When BaIrB (P4/nmm) is calculated with r2SCAN+rVV10, the elastic modulus c11 is 177 GPa, the elastic modulus c12 is 58.7 GPa, the elastic modulus c13 is 11.3 GPa, the elastic modulus c33 is 50.7 GPa, the elastic modulus c44 is 6.2 GPa and the elastic modulus c66 is 88.3 GPa.
We ran DFT-r2SCAN on CaLa2Ga (Cmcm) and found that its Bader partial charge averaged over Ca sites is 1.15 e, its Bader partial charge averaged over La sites is 0.52 e and its Bader partial charge averaged over Ga sites is -1.98 e.
When K2NaGaO3 (Cmme) is calculated with DFT-r2SCAN, the elastic modulus c44 is 27.5 GPa, the elastic modulus c55 is 47.2 GPa and the elastic modulus c66 is 25.2 GPa.
We ran DFT-r2SCAN on InNbF6 (R-3m) and found that its shortest Nb–F distance is 1.90 Å and its shortest In–F distance is 3.15 Å.
When X1-lanthanum oxyorthosilicate is calculated with DFT-r2SCAN, the m_e* at 2° from c is 1.4 m0, the electron effective mass along the b axis is 2.0 m0 and the effective electron mass at 2° to the a* axis is 3.4 m0.
When Sc5Re8Si12 (Amm2) is calculated with DFT-r2SCAN, the Sc 3d electron count per atom (filled states) is 2.0, the barycentre of the filled part of the Sc 3d band referenced to the Fermi energy is -2.68 eV, the Re 5d electron count per atom (filled states) is 6.3, the barycentre of the filled part of the Re 5d band referenced to the Fermi energy is -3.06 eV, the Si 3p electron count per atom (filled states) is 2.8 and the barycentre of the filled part of the Si 3p band referenced to the Fermi energy is -4.40 eV.
We ran r2SCAN+rVV10 shifted to the HSE06 gap on Li2NbI6 (R-3) and found that its refractive index perpendicular to the c axis at 589 nm is 2.74 and its refractive index n in the crystallographic c direction at λ = 589 nm is 2.85.
We ran DFT-r2SCAN on La2Pt3Zn6 (P-62m) and found that its ρλ along the worst axis is 24.9 ×10⁻¹⁶ Ω m².
We ran DFT-r2SCAN on Li5PaSe5 (C2/m) and found that its energy separation between the two highest valence bands is 0.01 eV.
When V3Mn (R-3m) is calculated with DFT-r2SCAN, the largest sphere-integrated spin magnetisation is 2.24 μ_B.
When ErNi9In2 (P4/mbm) is calculated with DFT-r2SCAN, the minimum Ni–Ni interatomic distance is 2.36 Å, the shortest Ni–In distance is 2.59 Å and the shortest Er–Ni distance is 2.98 Å.
We ran DFT-r2SCAN on Ti2Fe2Co2InGa (P-4m2) and found that its heat of formation is -0.21 eV/atom.